Calculated properties

Compound  Space group  Case  Functional  Highest power factor over relaxation time (300 K) [×10¹⁰ W/(m K² s)]  Highest power factor over relaxation time (600 K) [×10¹⁰ W/(m K² s)]  Highest power factor over relaxation time (900 K) [×10¹⁰ W/(m K² s)]
diindium pentatelluride (In2Te5)  C2/m  conduction electrons  HSE06+SOC  6.1  18  33
Cu2MgIn2S5  Cm  electrons  HSE06+SOC  1.7  4.6  8.2